First-principles data

[r2SCAN+SOC] Co2TaP2 (P-3m1): density of states within about 0.4 eV of the Fermi energy = 0.532 states/eV per atom
[PBEsol] Nb3B2 (P4/mbm): mean atomic volume = 12.4 Å³ per atom
[r²SCAN] CaIrFeGe2 (I-4m2), Ba substituting for Ca, 1 in 5: density of states within about 0.4 eV of the Fermi energy = 0.559 states/eV per atom, electron spin polarization in an energy window around EF = -11.74 %, net μ_spin per cell = 13.4 Bohr magnetons, maximum atom-resolved spin moment = 2.821 Bohr magnetons
[HSE06] ordered ZnS0.75Se0.25 (P6_3mc), Sb-for-Se substitution (Sb_Se), 1-in-6 replacement: theoretical largest energy gap near the Fermi level = 1.499 eV, theoretical energy gap between occupied and unoccupied states = 0.000 eV